First-principles data

When tetrakis(tert-butoxo)hafnium adsorbed on AlN(0001) with three NH$_2$ and one NH$_3$ per four surface Al atoms (1.00 nm² cell) is calculated with transition-state theory on HSE06-D3(BJ)//r2SCAN+rVV10 (remark: not checked against measurements; crowded by its periodic images; the polar slab has an unscreened field), the E$_a$(molecular desorption, 250 °C) in the Arrhenius rate law is 1.07 eV, the common logarithm of k$_{des}$ in s⁻¹ for the molecularly adsorbed species leaving intact at 150 °C is 6.6, the common logarithm of k$_{des}$ in s⁻¹ for the molecularly adsorbed species leaving intact at 250 °C is 9.1, the common logarithm of k$_{des}$ in s⁻¹ for the molecularly adsorbed species leaving intact at 350 °C is 10.7 and the common logarithm of k$_{des}$ in s⁻¹ for the molecularly adsorbed species leaving intact at 450 °C is 11.9.
We ran transition-state theory on rev-vdW-DF2//r2SCAN+rVV10 on pentanenitrile adsorbed on a-SiO$_2$ (4.1 OH/nm²) (1.45 nm² cell) (remark: not checked against measurements; one patch of a glass that a learned potential made; the slab has a lower form) and found that its E$_a$(molecular desorption, 250 °C) in the Arrhenius rate law is 1.09 eV, its common logarithm of k$_{des}$ in s⁻¹ for the molecularly adsorbed species leaving intact at 150 °C is 5.2, its common logarithm of k$_{des}$ in s⁻¹ for the molecularly adsorbed species leaving intact at 250 °C is 7.7, its common logarithm of k$_{des}$ in s⁻¹ for the molecularly adsorbed species leaving intact at 350 °C is 9.4 and its common logarithm of k$_{des}$ in s⁻¹ for the molecularly adsorbed species leaving intact at 450 °C is 10.6.
We ran transition-state theory on optB88-vdW//r2SCAN+rVV10 on MoCl5 adsorbed on a full inhibitor layer of 1-hexyne (bound by BuCCH → C6H9* + ½ H2; 5.9 per nm²) on bare Mo(110) (1.54 nm² cell) (remark: not checked against measurements; the adsorbed precursor is ionized, so this holds only at about one per cell; with estimated vibrations) and found that its E$_a$(molecular desorption, 400 °C) in the Arrhenius rate law is 1.00 eV, its common logarithm of k$_{des}$ in s⁻¹ for the molecularly adsorbed species leaving intact at 250 °C is 7.1, its common logarithm of k$_{des}$ in s⁻¹ for the molecularly adsorbed species leaving intact at 400 °C is 9.3 and its common logarithm of k$_{des}$ in s⁻¹ for the molecularly adsorbed species leaving intact at 550 °C is 10.7.
We ran transition-state theory on r2SCAN+rVV10 on (2,4-dimethylpentadienyl)(ethylcyclopentadienyl)ruthenium adsorbed on bare TiN(100) (1.16 nm² cell) (remark: not checked against measurements) and found that its E$_a$(molecular desorption, 250 °C) in the Arrhenius rate law is 1.09 eV, its log10 of the attempt frequency for molecular desorption in s⁻¹ at 250 °C is 17.9, its common logarithm of k$_{des}$ in s⁻¹ for the molecularly adsorbed species leaving intact at 150 °C is 4.9, its common logarithm of k$_{des}$ in s⁻¹ for the molecularly adsorbed species leaving intact at 250 °C is 7.4, its common logarithm of k$_{des}$ in s⁻¹ for the molecularly adsorbed species leaving intact at 350 °C is 9.0 and its common logarithm of k$_{des}$ in s⁻¹ for the molecularly adsorbed species leaving intact at 450 °C is 10.2.
When (cyclopentadienyl)tris(dimethylamido)hafnium adsorbed on a full inhibitor layer of CF3COOH (bound by CF3COOH + NH2* → C2O2F3* + NH3; 3.4 per nm²), less one molecule per cell, on a-Si$_3$N$_4$ surface bearing 4.3 NH$_2$ groups and 4.3 NH groups per nm² (1.16 nm² cell) is calculated with transition-state theory on optB88-vdW//r2SCAN+rVV10 (remark: not checked against measurements; one patch of a glass that a learned potential made; the slab has a lower form; with estimated vibrations), the E$_a$(molecular desorption, 250 °C) in the Arrhenius rate law is 1.20 eV, the common logarithm of k$_{des}$ in s⁻¹ for the molecularly adsorbed species leaving intact at 150 °C is 4.8, the common logarithm of k$_{des}$ in s⁻¹ for the molecularly adsorbed species leaving intact at 250 °C is 7.5 and the common logarithm of k$_{des}$ in s⁻¹ for the molecularly adsorbed species leaving intact at 350 °C is 9.4.
We ran transition-state theory on r2SCAN+rVV10 on HfCl4 adsorbed on a full inhibitor layer of diethyl sulfide (bound by Et2S → C2H5S* + C2H5*; 2.5 per nm²) on bare Ru(0001) slab (1.57 nm² cell) (remark: not checked against measurements; the inhibitors move aside, over an unknown barrier; with estimated vibrations) and found that its E$_a$(molecular desorption, 250 °C) in the Arrhenius rate law is 1.65 eV, its log10 of the attempt frequency for molecular desorption in s⁻¹ at 250 °C is 17.6, its common logarithm of k$_{des}$ in s⁻¹ for the molecularly adsorbed species leaving intact at 150 °C is -2.1, its common logarithm of k$_{des}$ in s⁻¹ for the molecularly adsorbed species leaving intact at 250 °C is 1.7 and its common logarithm of k$_{des}$ in s⁻¹ for the molecularly adsorbed species leaving intact at 350 °C is 4.2.
When acetic acid adsorbed on hydroxylated m-ZrO$_2$(-111) with 4.5 bridging OH/nm² (1.33 nm² cell) is calculated with transition-state theory on ωB97M-V//r2SCAN+rVV10 (remark: not checked against measurements; includes a rearrangement of the surface), the E$_a$(molecular desorption, 250 °C) in the Arrhenius rate law is 1.45 eV, the common logarithm of k$_{des}$ in s⁻¹ for the molecularly adsorbed species leaving intact at 150 °C is -0.3, the common logarithm of k$_{des}$ in s⁻¹ for the molecularly adsorbed species leaving intact at 250 °C is 3.1, the common logarithm of k$_{des}$ in s⁻¹ for the molecularly adsorbed species leaving intact at 350 °C is 5.3 and the common logarithm of k$_{des}$ in s⁻¹ for the molecularly adsorbed species leaving intact at 450 °C is 6.9.
When H2 adsorbed on a full inhibitor layer of acetic acid (bound by AcOH + OH* → C2H3O2* + H2O; 6.7 per nm²) on a-HfO$_2$ (6.7 OH/nm²) (1.19 nm² cell) is calculated with transition-state theory on optB88-vdW//r2SCAN+rVV10 (remark: r2SCAN+rVV10 missed its lab check on layers' densities and losses; one patch of a glass that a learned potential made), the E$_a$(molecular desorption, 250 °C) in the Arrhenius rate law is 0.04 eV, the common logarithm of k$_{des}$ in s⁻¹ for the molecularly adsorbed species leaving intact at 150 °C is 12.0, the common logarithm of k$_{des}$ in s⁻¹ for the molecularly adsorbed species leaving intact at 250 °C is 12.1, the common logarithm of k$_{des}$ in s⁻¹ for the molecularly adsorbed species leaving intact at 350 °C is 12.2 and the common logarithm of k$_{des}$ in s⁻¹ for the molecularly adsorbed species leaving intact at 450 °C is 12.2.
When bis(ethylcyclopentadienyl)ruthenium adsorbed on a full inhibitor layer of hexafluoroacetylacetone (enol) (bound by Hhfac → C5HO2F6* + ½ H2; 2.7 per nm²), less one molecule per cell, on bare Cu(111) (1.48 nm² cell) is calculated with transition-state theory on r2SCAN+rVV10 (remark: not checked against measurements; the inhibitors move aside, over an unknown barrier; with estimated vibrations), the E$_a$(molecular desorption, 250 °C) in the Arrhenius rate law is 1.32 eV, the log10 of the attempt frequency for molecular desorption in s⁻¹ at 250 °C is 18.2, the common logarithm of k$_{des}$ in s⁻¹ for the molecularly adsorbed species leaving intact at 150 °C is 2.5, the common logarithm of k$_{des}$ in s⁻¹ for the molecularly adsorbed species leaving intact at 250 °C is 5.5 and the common logarithm of k$_{des}$ in s⁻¹ for the molecularly adsorbed species leaving intact at 350 °C is 7.6.
We ran transition-state theory on ωB97M-V//r2SCAN+rVV10 on tricarbonyl(cycloheptatriene)molybdenum adsorbed on a full inhibitor layer of ethanol (bound by EtOH + OH* → C2H5O* + H2O; 5.4 per nm²), less one molecule per cell, on a-Al$_2$O$_3$ (7.2 OH/nm²) (1.11 nm² cell) (remark: not checked against measurements; one patch of a glass that a learned potential made; the slab has a lower form; with estimated vibrations) and found that its E$_a$(molecular desorption, 250 °C) in the Arrhenius rate law is 0.97 eV, its common logarithm of k$_{des}$ in s⁻¹ for the molecularly adsorbed species leaving intact at 150 °C is 7.7, its common logarithm of k$_{des}$ in s⁻¹ for the molecularly adsorbed species leaving intact at 250 °C is 9.9 and its common logarithm of k$_{des}$ in s⁻¹ for the molecularly adsorbed species leaving intact at 350 °C is 11.4.
When HfCl4 adsorbed on a full inhibitor layer of aniline (bound by aniline → aniline*; 1.8 per nm²) on bare Pt(111) slab (1.67 nm² cell) is calculated with transition-state theory on optB88-vdW//r2SCAN+rVV10 (remark: not checked against measurements; it binds more strongly between the inhibitors; rates may be too high at low temperature; with estimated vibrations), the E$_a$(molecular desorption, 250 °C) in the Arrhenius rate law is 1.19 eV, the common logarithm of k$_{des}$ in s⁻¹ for the molecularly adsorbed species leaving intact at 150 °C is 2.0, the common logarithm of k$_{des}$ in s⁻¹ for the molecularly adsorbed species leaving intact at 250 °C is 4.7 and the common logarithm of k$_{des}$ in s⁻¹ for the molecularly adsorbed species leaving intact at 350 °C is 6.5.
We ran transition-state theory on optB88-vdW//r2SCAN+rVV10 on Mo(CO)6 adsorbed on a full inhibitor layer of pyrrole (bound by pyrrole → C4H4N* + ½ H2; 4.7 per nm²), less one molecule per cell, on bare W(110) (1.48 nm² cell) (remark: not checked against measurements; with estimated vibrations) and found that its E$_a$(molecular desorption, 250 °C) in the Arrhenius rate law is 1.02 eV, its common logarithm of k$_{des}$ in s⁻¹ for the molecularly adsorbed species leaving intact at 150 °C is 7.3, its common logarithm of k$_{des}$ in s⁻¹ for the molecularly adsorbed species leaving intact at 250 °C is 9.7 and its common logarithm of k$_{des}$ in s⁻¹ for the molecularly adsorbed species leaving intact at 350 °C is 11.2.